Q: What does r2SCAN meta-GGA give for Pb6S5 (C2/m)?
A: The heat of formation is -0.53 eV/atom.